DFT results

Crystal & Space group & Case & Functional & Remark & Equilibrium activation energy for diffusion by the interstitial mechanism, relative to its most stable site (Mo-rich limit) [eV] & Equilibrium activation energy for diffusion by the interstitial mechanism, relative to its most stable site (C-rich limit) [eV] \\
\hline
orthorhombic Mo$_{2}$C & Pbcn, orthorhombic & Li impurity, rich limits set by the pure elements or spontaneous vacancies, ignoring other compounds & RPBE on r2SCAN geometries & not checked against measurements & 3.74 & 4.01 \\